DFT (PBEsol) gives the (10-11) facet of rhombohedral Cu3Ni2 in R-3m (8.6 Å film) a calculated band gap of 0.0 eV.

DFT (PBEsol) predicts that a Ge substitutional on Si (Ge_Si) in trigonal NbSi2 (niobium disilicide) in P3112 (1 in 18) has a DOS within ~0.4 eV of E_F of 0.327 states/eV per atom.

r2SCAN meta-GGA predicts that the (010) facet of monoclinic Cr2Nb2CN in P21/m (6.1 Å film) (remark: doubtful: it includes the strain energy of another functional's geometry) has a surface energy of 3.2 J m-2.

DFT (PBEsol) predicts that a neutral Se-site vacancy (V_Se) in a sheet of GaInSSe (36-atom cell) has a calculated widest gap in the density of states around E_F of 0.851 eV and a calculated occupied-unoccupied gap of 0.851 eV.